Fe4La3CaO12 (Pm), neutral vacancy on the O sublattice (site 5 of 8), 40-atom cell
functional: GGA-PBEsol
D(E) averaged from about 0.4 eV below to about 0.4 eV above EF: 0.441 states/eV per atom
spin polarisation of the electronic states near the Fermi level: -62.62 %
total magnetic moment per cell: 25.23 μ_B
largest on-site spin moment: 3.131 μ_B

ReMoTaS6 (Cm), two-dimensional structure, 1 layer
functional: PBEsol+DMFT
largest screened d-shell local moment in the paramagnetic phase: 0.053 μ_B
largest instantaneous d-shell magnetic moment: 1.709 μ_B

Ba3Se2Po (P-3m1), (10-10)-oriented surface, 4.1 Å film
functional: GGA-PBEsol
valence band maximum below the vacuum level: 3.50 eV

BiPd4Pt4 (I4/mmm), (110)-oriented surface, 12.0 Å film
functional: HSE06
D(E) averaged from about 0.2 eV below to about 0.2 eV above EF: 0.630 states/eV per atom

Ti3Hf4C2N5 (R3m)
functional: GGA-PBEsol
unit cell dimension a: 3.131 angstrom
lattice constant c: 53.24 angstrom

W3TaSe8 (Imm2), neutral antisite W on the Se sublattice (site 1 of 4), 24-atom cell
functional: LDA
D(E) averaged from about 0.4 eV below to about 0.4 eV above EF: 0.120 states/eV per atom

La3ZnIn2 (P4/mmm), (101) surface, 10.8 Å film
functional: MS-B86bl
workfunction: 2.92 eV

La2Rh3CuAl4 (P-4m2), Ag substituting for Rh (4-fold site), 1 in 12
functional: r²SCAN
substitution energy: 1.42 eV